At the MACE-MPA-0 (machine-learned potential) level, MoNb2N3 (P6_3/mmc, no. 194) shows a lowest ω_opt(Γ) (< 0 if imaginary) of 61.35 cm⁻¹.
At the r2SCAN0 level, MgCdHgSe3 (Imm2, no. 44) shows a calculated direct band gap of 2.331 eV.
At the DFT (PBEsol) level, Ag6Au2Te3Se (R3) shows a formation energy of 0.00 eV atom⁻¹.
At the DFT (PBEsol) level, Zn4Se3Te (Cm) shows a harmonic average of the effective mass of holes over crystal directions of 0.238 m₀, a shear modulus (VRH average) of 26.53 GPa, an E_Hill of 69.35 GPa, a Poisson's ratio (Voigt–Reuss–Hill average) of 0.307, a polycrystalline longitudinal sound velocity of 4.170 km/s and a polycrystalline shear wave velocity of 2.200 km/s.
According to DFT (PBEsol), Pt4CuAgGa2 (Cmmm, no. 65) has a bulk modulus B0 of 211 GPa.
According to rev-vdW-DF2, Li2ZnGeTe4 (I-42m, no. 121) has an atomic volume of 29.8 Å³ per atom.
According to evGW0@r2SCAN, Ag2In2SeS3 (C2) (+1% biaxial strain in the (001) plane) has a calculated band-gap energy of 1.16 eV.
According to hybrid DFT (HSE06), Y2InP (R-3m, no. 166) has a calculated band-gap energy of 0.00 eV.
At the hybrid DFT (HSE06) level, LiPbN (P63mc) shows a D_calc of 7.352 g/cm³, a mean nearest-neighbour distance of 2.208 Å, a lattice parameter a of 3.370 Å, a cell parameter along the c axis of 10.48 Å and an average Pb-site bond length (3 nearest neighbors) of 2.328 Å.
At the LAK level, Ga2BN2P (Imm2, no. 44) (remark: doubtful: it includes the strain energy of another functional's geometry) shows a formation energy of -0.49 eV atom⁻¹.
At the hybrid DFT (HSE06) level, CsYIn2Br6 (R3, no. 146) (remark: doubtful: two programs disagree under PBEsol) shows a calculated band-gap energy of 3.99 eV.
According to BEEF-vdW, Ta2AgGa5 (P4/mmm) has an atomic volume of 16.8 Å³ per atom.
At the hybrid DFT (HSE06) level, MoTaCN (P31m, no. 157) shows a density of states N(E) averaged over approximately EF ± 0.4 eV of 0.124 states/eV per atom.
At the DFT (LDA) level, TiZrWN3 (P-6, no. 174) shows a density of states N(E) averaged over approximately EF ± 0.2 eV of 0.532 states/eV per atom.
At the DFT (r2SCAN) level, Li7TaO6 (R3, no. 146) (uniaxial strain ε = -2.4% along [0001]) shows a lattice parameter a of 5.556 Å, a cell parameter along the c axis of 14.22 Å, a D_calc of 4.265 g/cm³, a mean nearest-neighbour distance of 1.914 Å, a shortest O–neighbor distance in the first coordination shell of 1.855 Å and a longest O–X distance (X = first-shell neighbor) of 2.065 Å.
At the DFT (r2SCAN) level, Ag2CuPSe4 (I-4, no. 82) shows a calculated direct band gap of 0.636 eV.
According to DFT (r2SCAN), Ga2BP3 (P3m1, no. 156) (uniaxial strain ε = -2.4% along [0001]) has a calculated direct band gap of 1.084 eV.
According to DFT (r2SCAN), Bi2OSe2 (Cmc2_1, no. 36) has a lowest ω_opt(Γ) (< 0 if imaginary) of 25.34 cm⁻¹, a κl,avg (300 K) of 0.747 W/(m K) and a mean phonon thermal conductivity κph at 300 K, excluding phonon-isotope scattering of 0.748 W/(m K).
At the hybrid DFT (HSE06) level, HgPb3S2Te2 (Cm, no. 8) shows a harmonic average of the effective mass of holes over crystal directions of 0.746 m₀.
According to MACE-MPA-0 (machine-learned potential), NiCuAg3 (Cm, no. 8) (8 GPa) has an atomic volume of 14.5 Å³ per atom.
At the DFT (LDA) level, SrLaRu2Sn2 (P4mm, no. 99) shows a density of states N(E) averaged over approximately EF ± 0.2 eV of 0.821 states/eV per atom.
According to r2SCAN+D3(BJ)-ATM, SrSc2S4 (I422, no. 97) has a harmonic average of the effective mass of holes over crystal directions of 1.182 m₀.
At the DFT (PBEsol) level, KAlSi (P-6m2, no. 187) shows a calculated direct band gap of 0.724 eV.
According to DFT (PBEsol), ZnHg3SeTe3 (R3m, no. 160) has a bulk modulus B0 of 45 GPa.